DFT results

Pbam Bi2Al4O9(010) on P42/mnm SnO2(100)
functional: r2SCAN+rVV10
ideal work of separation: 0.575 J/m^2
smallest cross-interface atomic separation: 2.19 Å
dipole potential step across the interface: -1.47 eV

F-43m SiC(110) on Pnma BaCu2Se2(001)
functional: r2SCAN+rVV10
ideal work of separation: 1.85 J/m^2
smallest cross-interface atomic separation: 1.96 Å
dipole potential step across the interface: 0.170 eV

cobalt(0001)/rutile-type titanium dioxide (100) stack
functional: r2SCAN+rVV10
remark: this method failed a lab check: a work of adhesion's change between two substrates
ideal work of separation: 1.11 J/m^2
work of adhesion W$_{ad}$ (at most 2γ_metal): 1.11 J/m^2
equilibrium contact angle: 124 degrees

P4/nmm InBi(001) on Fm-3m Co2MnSi(111)
functional: r2SCAN+rVV10
ideal work of separation: 1.54 J/m^2
smallest cross-interface atomic separation: 2.66 Å
Φ(InBi) − Φ(Co$_2$MnSi): 0.205 eV

iridium(110) on dicobalt boride (101)
functional: r2SCAN+rVV10
ideal work of separation: 5.54 J/m^2
smallest cross-interface atomic separation: 2.06 Å
Φ(Ir) − Φ(Co$_2$B): 0.491 eV

P-3m1 Rb2PtC2(10-10) on P-1 HfZrO4(001) [baddeleyite (001)]
functional: r2SCAN+rVV10
ideal work of separation: 0.289 J/m^2
smallest cross-interface atomic separation: 3.00 Å
dipole potential step across the interface: -1.31 eV

manganese telluride (0001) on BaCu$_2$S$_2$(101)
functional: r2SCAN+rVV10
ideal work of separation: 1.26 J/m^2
smallest cross-interface atomic separation: 2.40 Å
dipole potential step across the interface: 1.27 eV

rhombohedral copper aluminum oxide (01-12) on barium magnesium fluoride (010)
functional: r2SCAN+rVV10
ideal work of separation: 0.922 J/m^2
smallest cross-interface atomic separation: 1.94 Å
dipole potential step across the interface: 1.41 eV

calcium sulfide (100) on Sr$_3$Ti$_2$O$_7$(001)
functional: r2SCAN+rVV10
ideal work of separation: 1.41 J/m^2
smallest cross-interface atomic separation: 2.45 Å
dipole potential step across the interface: 2.05 eV

CuZn(110)/dimolybdenum nitride (001) stack
functional: r2SCAN+rVV10
ideal work of separation: 2.77 J/m^2
work of adhesion W$_{ad}$ (at most 2γ_metal): 2.77 J/m^2
equilibrium contact angle: 44.2 degrees
interlayer distance at the interface: 2.27 Å

Pt$_3$Sn(111)/lead fluoride (111) stack
functional: r2SCAN+rVV10
remark: this method failed a lab check: a work of adhesion's change between two substrates
ideal work of separation: 0.640 J/m^2
work of adhesion W$_{ad}$ (at most 2γ_metal): 0.642 J/m^2

Y$_2$MoO$_6$(100) on copper zinc germanium selenide (001)
functional: r2SCAN+rVV10
ideal work of separation: 0.530 J/m^2
smallest cross-interface atomic separation: 2.00 Å
dipole potential step across the interface: -0.364 eV

1T'-MoTe$_2$(001) on molybdenum diselenide (0001)
functional: r2SCAN+rVV10
remark: this method failed a lab check: work of separation
ideal work of separation: 0.292 J/m^2

Fm-3m Cu(111) on R-3 CaPtF6(01-12), fit 2
functional: r2SCAN+rVV10
remark: this method failed a lab check: work of separation
ideal work of separation: 0.951 J/m^2

RbTmS$_2$(10-11) on tin dioxide (100)
functional: r2SCAN+rVV10
ideal work of separation: 0.668 J/m^2
smallest cross-interface atomic separation: 2.27 Å
dipole potential step across the interface: -2.28 eV

Ni(111) on ZrO2(101) (tetragonal zirconia structure)
functional: r2SCAN+rVV10
remark: this method failed a lab check: a work of adhesion's change between two substrates
ideal work of separation: 1.47 J/m^2
work of adhesion W$_{ad}$ (at most 2γ_metal): 1.47 J/m^2
equilibrium contact angle: 114 degrees
experiment: Ni on ZrO2: work of adhesion = 0.9 J/m² (liquid metal)

aluminum nitride (0001)A on hexagonal molybdenum disulfide (0001)
functional: r2SCAN+rVV10
ideal work of separation: 0.791 J/m^2
smallest cross-interface atomic separation: 2.53 Å
dipole potential step across the interface: 0.00315 eV

strontium chloride (111) on hafnium disulfide (0001), fit 2
functional: r2SCAN+rVV10
ideal work of separation: 0.178 J/m^2
smallest cross-interface atomic separation: 3.25 Å
dipole potential step across the interface: -0.0119 eV

Pbam Bi2Al4O9(100) on Cmc21 BaMgF4(010)
functional: r2SCAN+rVV10
ideal work of separation: 0.712 J/m^2
smallest cross-interface atomic separation: 2.43 Å
dipole potential step across the interface: -1.38 eV

PdCoO$_2$(01-12) on cesium(110)
functional: r2SCAN+rVV10
ideal work of separation: 1.09 J/m^2
smallest cross-interface atomic separation: 2.75 Å
Φ(PdCoO$_2$) − Φ(Cs): 2.84 eV

NbRu(101) on palladium(110)
functional: r2SCAN+rVV10
ideal work of separation: 4.74 J/m^2
smallest cross-interface atomic separation: 2.44 Å
Φ(NbRu) − Φ(Pd): -0.513 eV

P21/c LaTaO4(100) on Fm-3m PbTe(110)
functional: r2SCAN+rVV10
ideal work of separation: 0.490 J/m^2
smallest cross-interface atomic separation: 2.43 Å
dipole potential step across the interface: -0.392 eV

magnesium silicide (110) on bismuth stannate (110)
functional: r2SCAN+rVV10
ideal work of separation: 2.05 J/m^2
smallest cross-interface atomic separation: 1.71 Å
dipole potential step across the interface: 0.339 eV

Fm-3m Al(110) on P63/mmc CaIn2P2(0001), fit 2
functional: r2SCAN+rVV10
remark: this method failed a lab check: work of separation
ideal work of separation: 1.52 J/m^2

strontium oxide (100) on CaGeN$_2$(100)
functional: r2SCAN+rVV10
ideal work of separation: 1.11 J/m^2
smallest cross-interface atomic separation: 1.85 Å
dipole potential step across the interface: -2.65 eV

Cu(111) on Ta2O5(100) (B-type pentoxide structure)
functional: r2SCAN+rVV10
remark: this method failed a lab check: a work of adhesion's change between two substrates
ideal work of separation: 0.830 J/m^2
work of adhesion W$_{ad}$ (at most 2γ_metal): 0.830 J/m^2
equilibrium contact angle: 124 degrees

aluminum(100) on vanadium nitride (100)
functional: r2SCAN+rVV10
ideal work of separation: 1.96 J/m^2
smallest cross-interface atomic separation: 1.94 Å
Φ(Al) − Φ(VN): 0.706 eV

Pnma MoO3(100) on F-43m ScNiSb(100)
functional: r2SCAN+rVV10
ideal work of separation: 1.82 J/m^2
smallest cross-interface atomic separation: 1.91 Å
dipole potential step across the interface: 2.85 eV

InGaSb$_2$(100) [zincblende (110)] on bismuth metasilicate (110)
functional: r2SCAN+rVV10
ideal work of separation: 0.526 J/m^2
smallest cross-interface atomic separation: 2.09 Å
dipole potential step across the interface: 1.56 eV

platinum(110) on cobalt aluminate (110), fit 2
functional: r2SCAN+rVV10
remark: this method failed a lab check: work of separation
ideal work of separation: 1.58 J/m^2

rhodium monotelluride (10-11) on Ag$_2$ZnSiS$_4$(010)
functional: r2SCAN+rVV10
remark: this method failed a lab check: work of separation
ideal work of separation: 1.21 J/m^2

Co$_2$FeGa(110) on praseodymium scandate (001), fit 2
functional: r2SCAN+rVV10
remark: this method failed a lab check: work of separation
ideal work of separation: 1.64 J/m^2